Simulation summary

PET-MAD-S 1.6 (machine-learned potential) predicts that the (110) surface plane of RhCu₅ in No. 123 (slab thickness = 11.0 Å) has a surface energy of 1.83 J/m2.